When the etch step (*Si)2(*SiBr)SiBr + HF(g) → (*Si)2SiBrF + *SiHBr (HF breaking the Si-Si dimer bond) on (100) silicon with a 2×1 dimer reconstruction and every dimer atom singly Br-terminated (cell area 1.18 nm²) is calculated with transition-state theory on r2SCAN+rVV10 (remark: this method missed its lab check on barriers), the log10 of the forward rate per vacant site (s⁻¹) from the gas at a reactant partial pressure of 1 Torr and 25 °C is -24.7, the log10 of the forward rate per vacant site (s⁻¹) from the gas at a reactant partial pressure of 1 Torr and 250 °C is -12.8, the log10 of the forward rate per vacant site (s⁻¹) from the gas at a reactant partial pressure of 1 Torr and 600 °C is -6.4, the log10 of the rate constant in s⁻¹ for reaction from the adsorbed state at 25 °C is -18.6 and the log10 of the rate constant in s⁻¹ for reaction from the adsorbed state at 250 °C is -5.1.
We ran transition-state theory on RPBE//r2SCAN+rVV10 on the ligand transfer F* + HCl → Cl* + HF, which hands Cl to a top Sn atom (originally bonded to 5 O and 1 F) on fluorine-terminated rutile SnO$_{2}$(110) at 9.3 F nm⁻² (1.29 nm² supercell) (remark: r2SCAN+rVV10 missed its lab check on barriers; sensitive to the slab's thickness) and found that its base-10 logarithm of the forward rate per unoccupied site in s⁻¹, from the gas at 1 Torr, 150 °C is -11.2, its base-10 logarithm of the forward rate per unoccupied site in s⁻¹, from the gas at 1 Torr, 250 °C is -8.6 and its base-10 logarithm of the forward rate per unoccupied site in s⁻¹, from the gas at 1 Torr, 350 °C is -6.8.
When the etch step (*Ge)2(*GeH)Ge(OCH3) + HF(g) → (*Ge)2GeF(OCH3) + *GeH2 (HF breaking the Ge-Ge dimer bond) on Ge(100)-(2×1), with one H on each dimer atom (1.28 nm² cell) is calculated with transition-state theory on rev-vdW-DF2//r2SCAN+rVV10 (remark: r2SCAN+rVV10 missed its lab check on barriers), the log10 of the forward rate per vacant site (s⁻¹) from the gas at a reactant partial pressure of 1 Torr and 25 °C is -9.9, the log10 of the forward rate per vacant site (s⁻¹) from the gas at a reactant partial pressure of 1 Torr and 250 °C is -4.2, the log10 of the forward rate per vacant site (s⁻¹) from the gas at a reactant partial pressure of 1 Torr and 600 °C is -1.1, the log10 of the rate constant in s⁻¹ for reaction from the adsorbed state at 25 °C is -8.9, the log10 of the rate constant in s⁻¹ for reaction from the adsorbed state at 250 °C is 0.5 and the log10 of the rate constant in s⁻¹ for reaction from the adsorbed state at 600 °C is 5.6.
When the reaction O-H* + AlMe3 → O-AlMe2* + CH4 (first ligand exchange) on 4H-SiC(0001), with one OH on each top Si atom (cell area 0.98 nm²) is calculated with transition-state theory on r2SCAN+rVV10 (remark: this method missed its lab check on barriers; a lower path may exist; on the hexagonally stacked one of this polytype's two terraces), the log10 of the gas-surface reaction rate per available site (s⁻¹) at a reactant partial pressure of 1 Torr and 100 °C is 3.9, the log10 of the gas-surface reaction rate per available site (s⁻¹) at a reactant partial pressure of 1 Torr and 200 °C is 2.8, the log10 of the gas-surface reaction rate per available site (s⁻¹) at a reactant partial pressure of 1 Torr and 300 °C is 2.1, the log10 of the gas-surface reaction rate per available site (s⁻¹) at a reactant partial pressure of 1 Torr and 400 °C is 1.6, the log10 of the rate constant (s⁻¹) for reaction from the adsorbed state at 100 °C is 7.2 and the log10 of the rate constant (s⁻¹) for reaction from the adsorbed state at 200 °C is 8.3.
When the etch step *YF3 + HF(g) → *YF3-F + H (on 1 O), where F is shared with Y (HF splitting its H-F bond) on fluorinated bixbyite Y2O3(111), with 9.3 F per nm² (1.94 nm² cell) is calculated with transition-state theory on rev-vdW-DF2//r2SCAN+rVV10 (remark: not checked against measurements; the surface has many forms, and lower ones may exist), the log10 of the forward rate per vacant site (s⁻¹) from the gas at a reactant partial pressure of 1 Torr and 250 °C is 0.0, the log10 of the forward rate per vacant site (s⁻¹) from the gas at a reactant partial pressure of 1 Torr and 600 °C is 1.1, the log10 of the rate constant in s⁻¹ for reaction from the adsorbed state at 25 °C is -4.8, the log10 of the rate constant in s⁻¹ for reaction from the adsorbed state at 250 °C is 2.8 and the log10 of the rate constant in s⁻¹ for reaction from the adsorbed state at 600 °C is 6.9.
When the ligand transfer F* + HCl → Cl* + HF, which hands Cl to a top Hf atom (originally bonded to 6 F) on HfF$_{4}$($\bar{1}$11) slab (1.78 nm² supercell) is calculated with transition-state theory on r2SCAN+rVV10 (remark: this method missed its lab check on barriers; the barrier may be largely the molecule's release from another site; the products lie above the transition state), the base-10 logarithm of the forward rate per unoccupied site in s⁻¹, from the gas at 1 Torr, 150 °C is 3.5, the base-10 logarithm of the forward rate per unoccupied site in s⁻¹, from the gas at 1 Torr, 250 °C is 3.3, the base-10 logarithm of the forward rate per unoccupied site in s⁻¹, from the gas at 1 Torr, 350 °C is 3.1, the log10 of the rate constant (s⁻¹) from the adsorbed state at 150 °C is 8.5, the log10 of the rate constant (s⁻¹) from the adsorbed state at 250 °C is 9.3 and the log10 of the rate constant (s⁻¹) from the adsorbed state at 350 °C is 9.9.
We ran transition-state theory on HSE06-D3(BJ)//r2SCAN+rVV10 on the etch step (*O)SiF3 + FNO(g) → *ONO + SiF4(g) (FNO breaking the last Si-O back bond; once the site has reacted with 1 HF) on α-quartz SiO$_{2}$(0001) with a geminal silanol density of 9.7 nm⁻² (cell area 1.44 nm²) (remark: r2SCAN+rVV10 missed its lab check on barriers; a lower path may exist) and found that its log10 of the forward rate per vacant site (s⁻¹) from the gas at a reactant partial pressure of 1 Torr and 25 °C is -17.0, its log10 of the forward rate per vacant site (s⁻¹) from the gas at a reactant partial pressure of 1 Torr and 250 °C is -9.5 and its log10 of the forward rate per vacant site (s⁻¹) from the gas at a reactant partial pressure of 1 Torr and 600 °C is -5.4.
When the reaction SnCl2(g) + H* → SnHCl2* (insertion in a surface bond) at a surface Sn atom next to Ge on H-terminated Ge(001)-(2×1) (2.56 nm² supercell) is calculated with transition-state theory on HSE06-D3(BJ)//r2SCAN+rVV10 (remark: not checked against measurements), the log10 of the rate in s⁻¹ per unoccupied site for gas-phase reactant at 1 Torr crossing the barrier at 300 °C is -1.7, the log10 of the rate in s⁻¹ per unoccupied site for gas-phase reactant at 1 Torr crossing the barrier at 400 °C is -1.2, the log10 of the rate in s⁻¹ per unoccupied site for gas-phase reactant at 1 Torr crossing the barrier at 500 °C is -0.8, the log10 of the rate constant in s⁻¹ from the adsorbed state at 300 °C is 1.9, the log10 of the rate constant in s⁻¹ from the adsorbed state at 400 °C is 3.6 and the log10 of the rate constant in s⁻¹ from the adsorbed state at 500 °C is 4.8.
When the etch step (*N)2(*NH)TiF + HF(g) → (*N)2TiF2···*NH2 (HF adding across the Ti-N back bond (to *NH); Ti in place of the reacting Si atom) on (0001)-oriented β-Si$_{3}$N$_{4}$ covered by NH$_{2}$ and NH species at respective areal densities of 6.0 and 6.0 per nm² (cell area 1.50 nm²) is calculated with transition-state theory on HSE06-D3(BJ)//r2SCAN+rVV10 with a ωB97M-V cluster correction (remark: r2SCAN+rVV10 missed its lab check on barriers), the log10 of the forward rate per vacant site (s⁻¹) from the gas at a reactant partial pressure of 1 Torr and 250 °C is 1.8, the log10 of the forward rate per vacant site (s⁻¹) from the gas at a reactant partial pressure of 1 Torr and 600 °C is 2.2, the log10 of the rate constant in s⁻¹ for reaction from the adsorbed state at 25 °C is -0.3, the log10 of the rate constant in s⁻¹ for reaction from the adsorbed state at 250 °C is 5.3 and the log10 of the rate constant in s⁻¹ for reaction from the adsorbed state at 600 °C is 8.3.
We ran transition-state theory on HSE06-D3(BJ)//r2SCAN+rVV10 on the reaction AsH3(g) + CH3* → AsH2* + CH4(g) (exchange with a surface group; the molecule's H atom bonds to the surface group's C atom, and the rest of the molecule stays on the surface) at a surface Ga atom at the trench's edge on otherwise clean GaAs(001)-β2(2×4) surface (next to an H-covered As atom, in-plane cell area 2.55 nm²) (remark: not checked against measurements) and found that its log10 of the rate in s⁻¹ per unoccupied site for gas-phase reactant at 1 Torr crossing the barrier at 400 °C is -1.4, its log10 of the rate in s⁻¹ per unoccupied site for gas-phase reactant at 1 Torr crossing the barrier at 550 °C is -0.7, its log10 of the rate in s⁻¹ per unoccupied site for gas-phase reactant at 1 Torr crossing the barrier at 700 °C is -0.2, its log10 of the rate constant in s⁻¹ from the adsorbed state at 400 °C is 3.2, its log10 of the rate constant in s⁻¹ from the adsorbed state at 550 °C is 4.8 and its log10 of the rate constant in s⁻¹ from the adsorbed state at 700 °C is 5.9.
We ran transition-state theory on RPBE//r2SCAN+rVV10 on the etch step *HfF + HF(g) → *HfF-F + H (on 1 O), where F is shared with Hf (HF splitting its H-F bond; once the site has reacted with 1 HF) on bare amorphous HfO$_{2}$ surface (1.19 nm² supercell) (remark: not checked against measurements; one patch of a glass that a learned potential made) and found that its base-10 logarithm of the forward rate per unoccupied site in s⁻¹, from the gas at 1 Torr, 25 °C is -4.5, its base-10 logarithm of the forward rate per unoccupied site in s⁻¹, from the gas at 1 Torr, 250 °C is -1.5, its base-10 logarithm of the forward rate per unoccupied site in s⁻¹, from the gas at 1 Torr, 600 °C is 0.1 and its log10 of the rate constant (s⁻¹) from the adsorbed state at 25 °C is 3.1.
We ran transition-state theory on HSE06-D3(BJ)//r2SCAN+rVV10 on the reaction O-SiH2(NEt2)* + H2O → O-SiH2(OH)* + HNEt2 (co-reactant's ligand exchange; following O-H* + SiH2(NEt2)2 → O-SiH2(NEt2)* + HNEt2; the grafted Si is bonded to one O of the surface) on hydroxylated α-Al$_{2}$O$_{3}$(0001) (15.3 bridging OH nm⁻²) (cell area 1.37 nm²) (remark: r2SCAN+rVV10 missed its lab check on barriers; a higher saddle may lie on the way) and found that its log10 of the gas-surface reaction rate per available site (s⁻¹) at a reactant partial pressure of 1 Torr and 100 °C is -14.7, its log10 of the gas-surface reaction rate per available site (s⁻¹) at a reactant partial pressure of 1 Torr and 200 °C is -11.2, its log10 of the gas-surface reaction rate per available site (s⁻¹) at a reactant partial pressure of 1 Torr and 300 °C is -8.9, its log10 of the gas-surface reaction rate per available site (s⁻¹) at a reactant partial pressure of 1 Torr and 400 °C is -7.2, its log10 of the rate constant (s⁻¹) for reaction from the adsorbed state at 100 °C is -12.3 and its log10 of the rate constant (s⁻¹) for reaction from the adsorbed state at 200 °C is -7.2.
When the etch step (*Ge)(*Si)(*SiH)Ge(OH) + H2O(g) → (*Si)(*SiH)Ge(OH)2 + *GeH (H2O breaking the Ge-Ge back bond) on H-terminated Si$_{0.5}$Ge$_{0.5}$(100)-(2×1) with one H per dimer atom (reacting Ge (pre-reaction bonds Ge–O 1.81, Ge–Si 2.40/2.47, Ge–Ge 2.45 Å), 2.45 Å bond broken, 1.22 nm² slab cell) is calculated with transition-state theory on HSE06-D3(BJ)//r2SCAN+rVV10 with a ωB97M-V cluster correction (remark: r2SCAN+rVV10 missed its lab check on barriers; one random arrangement of the alloy), the log10 of the forward rate per vacant site (s⁻¹) from the gas at a reactant partial pressure of 1 Torr and 25 °C is -22.0, the log10 of the forward rate per vacant site (s⁻¹) from the gas at a reactant partial pressure of 1 Torr and 250 °C is -11.9, the log10 of the forward rate per vacant site (s⁻¹) from the gas at a reactant partial pressure of 1 Torr and 600 °C is -6.4, the log10 of the rate constant in s⁻¹ for reaction from the adsorbed state at 25 °C is -19.5, the log10 of the rate constant in s⁻¹ for reaction from the adsorbed state at 250 °C is -6.5 and the log10 of the rate constant in s⁻¹ for reaction from the adsorbed state at 600 °C is 0.5.
When the reaction N-GaMe2* + N → N-GaMe(CH2)* + NH (hydrogen abstraction by a radical; following N-H* + GaMe3 → N-GaMe2* + CH4; the grafted Ga is bonded to one N and one NH2 of the surface) on NH$_{2}$/H-terminated GaN(10$\bar{1}$0) (one NH$_{2}$ per surface Ga, one H per surface N) (cell area 0.99 nm²) is calculated with transition-state theory on HSE06-D3(BJ)//r2SCAN+rVV10 (remark: not checked against measurements; the products lie above the transition state), the log10 of the gas-surface reaction rate per available site (s⁻¹) at a reactant partial pressure of 1 Torr and 100 °C is -2.7, the log10 of the gas-surface reaction rate per available site (s⁻¹) at a reactant partial pressure of 1 Torr and 200 °C is -1.1, the log10 of the gas-surface reaction rate per available site (s⁻¹) at a reactant partial pressure of 1 Torr and 300 °C is 0.0 and the log10 of the gas-surface reaction rate per available site (s⁻¹) at a reactant partial pressure of 1 Torr and 400 °C is 0.8.
When the ligand transfer F* + SiCl3(CH3) → Cl* + SiFCl2(CH3), which hands Cl to a top Zr atom (originally bonded to 5 F and 3 O) on fluorinated ($\bar{1}$11)-oriented slab of monoclinic ZrO$_{2}$ with 18.0 × 10¹⁴ fluorine atoms per cm² (1.33 nm² supercell) is calculated with transition-state theory on ωB97M-V//r2SCAN+rVV10 (remark: r2SCAN+rVV10 missed its lab check on barriers; a higher saddle may lie on the way; the starting site has a lower form; the surface is metastable, as it has a lower form), the base-10 logarithm of the forward rate per unoccupied site in s⁻¹, from the gas at 1 Torr, 150 °C is -2.8, the base-10 logarithm of the forward rate per unoccupied site in s⁻¹, from the gas at 1 Torr, 250 °C is -2.2, the base-10 logarithm of the forward rate per unoccupied site in s⁻¹, from the gas at 1 Torr, 350 °C is -1.8, the log10 of the rate constant (s⁻¹) from the adsorbed state at 150 °C is 2.5, the log10 of the rate constant (s⁻¹) from the adsorbed state at 250 °C is 4.2 and the log10 of the rate constant (s⁻¹) from the adsorbed state at 350 °C is 5.3.